At the r2SCAN level, tetragonal Zr4O5N2 [I4cm] (600 K) shows a size of cubic forces relative to harmonic forces in per cent for classical thermal motion of 16, a Γ_4ph as a percentage of Γ_total for heat-carrying phonons of 9 and a percentage contribution of tunneling to thermal conductivity of 35.